r2SCAN+rVV10 predicts that the reaction Hf(NEtMe)4 → Hf(NEtMe)3* + NEtMe* (with further changes of bonds, opening one of the surface's Si-O bonds; Hf(NEtMe)4 = tetrakis(ethylmethylamido)hafnium) on dried amorphous SiO2, with strained, exposed Si and 1.4 free OH per nm² (1.45 nm² cell) (remark: not checked against measurements; one patch of a glass that a learned potential made; other bonds change too; the slab has a lower form) has an adsorbed-product state energy with respect to the isolated reactants (with annealing of the surface) of -6.01 eV.
DFT (r2SCAN) gives Bi substituting for W at the unstable stacking fault for 1/2[11-1] slip on (112) in cubic W (Im-3m) (remark: not checked against measurements) a segregation energy at the site closest to the fault plane (negative = bound) of -1.718 eV.
HSE06 on r2SCAN+rVV10 geometries predicts that Y-doped monoclinic ZrO2 (P21/c) with 6.25% of cation sites doped, charge-compensating O vacancies on 1.56% of O sites and uncompensated O vacancies on a further 1.56% (stress-free, one quasi-random Zr30Y2O62 cell) (remark: not checked against measurements) has an energy of the highest filled state with respect to the polar Pca2_1 phase's, with the anions as the alignment reference of -0.14 eV and a CBO with respect to the polar Pca21 phase, aligned at the anions of 0.05 eV.
DFT (LDA) predicts that La-substituted wurtzite Al0.83Sc0.17N (12.5% cation-site substitution) (stress-free, one quasi-random Al34Sc8La6N48 cell) (remark: the same calculation in r2SCAN+rVV10 missed its lab check) has an electromechanical coupling coefficient k_t² of 14.6 %.